Computed values

Zr2Co2Ni (#71), (001) biaxial strain, ε = +0.8% by MACE-MPA-0 (machine-learned potential) => E_strained − E_unstrained 1.523 meV atom⁻¹, mean biaxial stress (tension positive) 1.964 GPa
Hf2Zr3N4 (#164), (0001) biaxial strain, ε = -1.5% by r²SCAN-L => E_strained − E_unstrained 9.010 meV atom⁻¹, mean biaxial stress (tension positive) -7.016 GPa
Rb2CaMgSb2 (#115), -0.5% axial strain in the [001] direction by GGA-PBEsol => E_strained − E_unstrained 0.080 meV atom⁻¹, axial stress under uniaxial loading (tensile positive) -0.128 GPa
C2N2Te3 (Pnma), +3.6% biaxial strain in the (100) plane, other dimensions held by rVV10 => E_strained − E_unstrained 5.853 meV atom⁻¹, mean biaxial stress (tension positive) 0.902 GPa
Sn3Si2 (#166), (0001) biaxial strain, ε = +1% by MACE-MPA-0 (machine-learned potential) => E_strained − E_unstrained 1.634 meV atom⁻¹, mean biaxial stress (tension positive) 0.886 GPa
AlBN2 (#115), (110) biaxial strain, ε = -1.5% by PET-OMat-S (machine-learned potential) => E_strained − E_unstrained 5.975 meV atom⁻¹, mean biaxial stress (tension positive) -7.878 GPa
Co6SiGe3 (#8), -2.4% axial strain in the [001] direction by r²SCAN => E_strained − E_unstrained 5.867 meV atom⁻¹, axial stress under uniaxial loading (tensile positive) -6.400 GPa
WMo2Te6 (#12), +2.4% biaxial strain parallel to (001), zero out-of-plane strain by rVV10 => E_strained − E_unstrained 7.786 meV atom⁻¹, mean biaxial stress (tension positive) 1.810 GPa
Hg3Zn3S4Se2 (#156), -1.5% axial strain in the [11-20] direction by GGA-PBEsol => E_strained − E_unstrained 0.974 meV atom⁻¹, axial stress under uniaxial loading (tensile positive) -0.807 GPa
2H-CuAlO2 (P63/mmc), +2.4% uniaxial strain along [11-20], other dimensions held by PET-OMat-S (machine-learned potential) => E_strained − E_unstrained 4.750 meV atom⁻¹, axial stress under uniaxial loading (tensile positive) 6.042 GPa
C6H11NO2 (P-1), +0.5% uniaxial strain along [010] by r²SCAN+D3(BJ) => E_strained − E_unstrained 0.033 meV atom⁻¹
Cd3HgS4 (#160), (11-20) biaxial strain, ε = +1% by Stillinger-Weber (force field) => E_strained − E_unstrained 1.989 meV atom⁻¹, mean biaxial stress (tension positive) 1.256 GPa
Li2SrNb2O7 (#139), (001) biaxial strain, ε = +0.5% by GGA-PBEsol => E_strained − E_unstrained 0.581 meV atom⁻¹, mean biaxial stress (tension positive) 1.681 GPa
Li3PSe4 (Pmn21), -2.4% biaxial strain in the (010) plane by r²SCAN => E_strained − E_unstrained 3.497 meV atom⁻¹, mean biaxial stress (tension positive) -1.006 GPa
β-MoSi2 (P6222), -3% uniaxial strain along [0001] by SOGGA11 => E_strained − E_unstrained 12.69 meV atom⁻¹, axial stress under uniaxial loading (tensile positive) -10.15 GPa
InGa2 (#139), (001) biaxial strain, ε = +3% by BEEF-vdW (remark: doubtful: the k-mesh, or the interpolation on it, may be too coarse) => E_strained − E_unstrained 4.083 meV atom⁻¹, mean biaxial stress (tension positive) 1.027 GPa
CdZn4Se3Te2 (Cm), -0.8% biaxial strain in the (001) plane by r²SCAN => E_strained − E_unstrained 0.845 meV atom⁻¹, mean biaxial stress (tension positive) -0.656 GPa
Ga2B5N6P (#160), (0001) biaxial strain, ε = +2% by r²SCAN => E_strained − E_unstrained 10.56 meV atom⁻¹, mean biaxial stress (tension positive) 10.47 GPa
HgPb3Se2Te2 (#65), (010) biaxial strain, ε = +1.2% by GGA-PBEsol (remark: doubtful) => E_strained − E_unstrained 3.461 meV atom⁻¹
LaY3Hf4O14 (#166), (0001) biaxial strain, ε = -0.5% by GGA-PBEsol => E_strained − E_unstrained 0.821 meV atom⁻¹, mean biaxial stress (tension positive) -1.789 GPa
NaZnSb (#129), (001) biaxial strain, ε = -1.5% by MACE-MPA-0 (machine-learned potential) => E_strained − E_unstrained 1.984 meV atom⁻¹, mean biaxial stress (tension positive) -0.844 GPa
Ti6ZnGa (Pm-3), +1.5% biaxial strain in the (001) plane by PET-OMat-S (machine-learned potential) => E_strained − E_unstrained 5.930 meV atom⁻¹, mean biaxial stress (tension positive) 3.729 GPa
Cu2InGa4 (#12), +3% biaxial strain parallel to (100), zero out-of-plane strain by r²SCAN (remark: doubtful) => E_strained − E_unstrained 14.43 meV atom⁻¹
hexagonal WSi2, +1.6% [1-100] uniaxial strain, lateral dimensions fixed by GGA-PBEsol => E_strained − E_unstrained 4.518 meV atom⁻¹, axial stress under uniaxial loading (tensile positive) 6.679 GPa